We ran BEEF-vdW on rescaled rev-vdW-DF2 geometries on Al in place of one Si atom 5.1 Å below the Si-terminated C49-TiSi2(021) surface (axes a < c < b) (remark: the same calculation in rev-vdW-DF2 missed its lab check on pure metals; the real surface would probably be partly covered by its own adatoms) and found that its E_sub (Al replacing Si, solid Al and Si as references) is 0.14 eV. When substitutional Ru on one Si site 5.6 Å below the Si-terminated ZrSi₂(021) surface (axes c < a < b, Ru relaxes off the site) is calculated with rev-vdW-DF2 (remark: this method missed its lab check on pure metals), the E_sub (Ru replacing Si, solid Ru and Si as references) is 1.79 eV. When substitutional Pt at a top-layer Si site of the Si-terminated tetragonal WSi₂(112) surface is calculated with BEEF-vdW on rescaled rev-vdW-DF2 geometries (remark: the same calculation in rev-vdW-DF2 missed its lab check on pure metals; metastable, as the impurity lies lower away from the site), the E_sub (Pt replacing Si, solid Pt and Si as references) is 0.17 eV and the ΔE_seg (this site minus the equivalent site at 4.4 Å depth) is -1.83 eV. We ran r2SCAN+rVV10 on rescaled rev-vdW-DF2 geometries on one F atom filling a monovacancy 4.4 Å beneath the Mo(110) surface (F shifts off the site during geometry optimization) (remark: the same calculation in rev-vdW-DF2 missed its lab check on pure metals) and found that its substitutional formation energy E_f (μ_F from gaseous HF minus 1/2 H₂, μ_Mo from bulk solid Mo) is 3.76 eV. We ran RPBE on rescaled rev-vdW-DF2 geometries on a single P-for-Ir substitution 0.8 Å under the terminating Si plane of IrSi(011) (lattice parameters b < a < c, P moves off the lattice site on relaxation) (remark: the same calculation in rev-vdW-DF2 missed its lab check on pure metals; metastable, as the impurity lies lower away from the site) and found that its substitution energy of P for Ir (P referenced to gas-phase PH₃ minus 3/2 H₂, Ir to solid Ir) is 1.30 eV. When the Si-on-Mo antisite defect 0.6 Å under the Si-terminated (110) face of Mo₃Si is calculated with BEEF-vdW on rescaled rev-vdW-DF2 geometries (remark: the same calculation in rev-vdW-DF2 missed its lab check on pure metals), the E_sub (Si replacing Mo, solid Si and Mo as references) is 0.98 eV and the ΔE_seg (this site minus the equivalent site at 4.1 Å depth) is -0.05 eV. When Br in place of one Si atom 0.5 Å below the Si-terminated tetragonal MoSi2(112) surface (Br relaxes off the site) is calculated with BEEF-vdW on rescaled rev-vdW-DF2 geometries (remark: the same calculation in rev-vdW-DF2 missed its lab check on pure metals), the substitutional formation energy E_f (μ_Br from gaseous HBr minus 1/2 H₂, μ_Si from bulk solid Si) is -0.40 eV and the ΔE_seg (this site minus the equivalent site at 4.4 Å depth) is -4.43 eV. We ran r2SCAN+rVV10 on rescaled rev-vdW-DF2 geometries on a single Pt-for-Ni substitution 0.2 Å under the mixed Al–Ni termination of NiAl(110) (remark: the same calculation in rev-vdW-DF2 missed its lab check on pure metals) and found that its reaction energy for substituting Pt for Ni, consuming solid Pt and forming ferromagnetic solid Ni is -1.27 eV and its ΔE_seg (this site minus the equivalent site at 4.2 Å depth) is -0.73 eV. We ran rev-vdW-DF2 on Ag in place of one Cu atom 2.1 Å below the Cu(111) surface (remark: this method missed its lab check on pure metals) and found that its E_sub (Ag replacing Cu, solid Ag and Cu as references) is 0.45 eV and its ΔE_seg (this site minus the equivalent site at 4.1 Å depth) is 0.00 eV. We ran rev-vdW-DF2 on substitutional I on one Al site 4.0 Å below the Al-terminated Al₃Ti(110) surface (remark: this method missed its lab check on pure metals) and found that its substitutional formation energy E_f (μ_I from gaseous HI minus 1/2 H₂, μ_Al from bulk solid Al) is 2.04 eV. When palladium replacing one aluminum atom in the outermost layer of the (111) surface of Al₃Sc terminated by aluminum and scandium is calculated with r2SCAN+rVV10 on rescaled rev-vdW-DF2 geometries (remark: the same calculation in rev-vdW-DF2 missed its lab check on pure metals), the E_sub (Pd replacing Al, solid Pd and Al as references) is -0.55 eV and the ΔE_seg (this site minus the equivalent site at 4.9 Å depth) is 0.32 eV. We ran PBEsol on r2SCAN geometries on substitutional Rh on the Cu site in amorphous Cu₅₀Ta₅₀ (averaged over sites) (remark: not checked against measurements; a learned potential made the glass; only 2 sites gave a value) and found that its E_f of the substitutional defect relative to bulk Rh and bulk Cu is -1.01 eV. When I in place of one Ti atom in the top plane of the Ti(0001) surface (I relaxes off the site) is calculated with RPBE on rescaled rev-vdW-DF2 geometries (remark: the same calculation in rev-vdW-DF2 missed its lab check on pure metals; magnetic, but relaxed without spin; metastable, as a structure with a displaced host atom lies lower), the substitutional formation energy E_f (μ_I from gaseous HI minus 1/2 H₂, μ_Ti from bulk solid Ti) is -1.74 eV. When one Co atom filling a monovacancy 4.2 Å beneath the Ru(0001) surface is calculated with r2SCAN+rVV10 on rescaled rev-vdW-DF2 geometries (remark: the same calculation in rev-vdW-DF2 missed its lab check on pure metals; a lower magnetic state may have been missed), the E_f(Co_Ru) referenced to solid Ru and FM bulk Co is 0.65 eV. When substitutional Ir on the Ta site in amorphous Ni₅₀Ta₅₀ (averaged over sites) is calculated with PBEsol on r2SCAN geometries (remark: not checked against measurements; a learned potential made the glass; only 2 sites gave a value), the E_f of the substitutional defect relative to bulk Ir and bulk Ta is -1.05 eV. We ran rev-vdW-DF2 on one Br atom filling a monovacancy 4.6 Å beneath the Pt(111) surface (remark: this method missed its lab check on pure metals) and found that its substitutional formation energy E_f (μ_Br from gaseous HBr minus 1/2 H₂, μ_Pt from bulk solid Pt) is 2.84 eV.